| Compound | Space group | Case | Method | Result |
|---|---|---|---|---|
| Hf3N | R-3c, rhombohedral | (10-10) slab, thickness t = 8.0 Å | DFT-PBEsol | workfunction 3.27 eV |
| Ga2Al2AsSb3 | Cm | (010) surface, 10.7 Å film | hybrid DFT (HSE06) | theoretical energy band gap 1.11 eV |
| IrLiF6 | R-3, rhombohedral | - | hybrid DFT (HSE06) | maximum atom-resolved spin moment 1.390 Bohr magnetons |
| Zr2Be17 | R-3m, rhombohedral | V(Be)[0] (12-fold site), simulation box of 38 atoms | DFT-PBEsol | density of states within about 0.4 eV of the Fermi energy 0.194 states/eV per atom |